We ran LDA+SOC on Al2AsSb [P3m1] (+0.5% biaxial strain in the (0001) plane) and found that its energy relative to the unstrained cell is 0.503 meV/atom and its mean in-plane stress, positive in tension is 0.680 GPa.
When Mg2Zn2S3Te [R3m] (-0.75% biaxial strain in the (0001) plane) is calculated with TM (remark: doubtful: the cell isn't fully relaxed), the energy relative to the unstrained cell is 1.181 meV/atom and the mean in-plane stress, positive in tension is -0.821 GPa.
When rhombohedral LaAlO3 (-0.8% uniaxial strain parallel to [0001]) is calculated with PET-OMAD-S (machine-learned potential), the energy relative to the unstrained cell is 0.841 meV/atom and the uniaxial stress, positive in tension is -3.206 GPa.
When Be3ZnSe4 [No. 215] (under biaxial strain of +1.5% in the (110) plane, other dimensions fixed) is calculated with DFT (PBEsol), the energy relative to the unstrained cell is 4.230 meV/atom and the mean in-plane stress, positive in tension is 2.615 GPa.
When GeSiO4 [Cmmm] (+3% shear strain between [001] and [100]) is calculated with LAK, the energy relative to the unstrained cell is 5.799 meV/atom and the shear stress is 7.115 GPa.
We ran r2SCAN meta-GGA on LaYMo2N6 [No. 6] (+1.2% uniaxial strain parallel to [001]) and found that its energy relative to the unstrained cell is 0.772 meV/atom and its uniaxial stress, positive in tension is 1.268 GPa.
When SrZrO3 [No. 62] (shear strain of +2.25% between the [010] and [100] directions) is calculated with DFT (PBEsol), the energy relative to the unstrained cell is 1.953 meV/atom and the shear stress is 2.035 GPa.
When Sn2Ge2STe3 [No. 160] (-1.5% biaxial strain parallel to (0001)) is calculated with PET-OMat-S (machine-learned potential), the energy relative to the unstrained cell is 2.196 meV/atom and the mean in-plane stress, positive in tension is -0.789 GPa.